YB6 (Pm-3m), Na substituting for Y, 1 in 8 by PBEsol -> density of states N(E) averaged over approximately E_F ± 0.4 eV 0.109 states/eV per atom
Al7AgLa2 (P4mm), Ga at the Al position (site 4 of 5), site fraction 1/28 by r²SCAN+SOC -> density of states N(E) averaged over approximately E_F ± 0.4 eV 0.342 states/eV per atom
Mg2MnAu9 (P4/mmm), neutral Mg-on-Au antisite (site 1 of 4), 24-atom cell by PBEsol (remark: doubtful) -> density of states N(E) averaged over approximately E_F ± 0.4 eV 0.361 states/eV per atom
Bi3IrO7 (Cmcm), S at the O position (site 2 of 4), site fraction 1/28 by PBEsol -> density of states N(E) averaged over approximately E_F ± 0.4 eV 0.348 states/eV per atom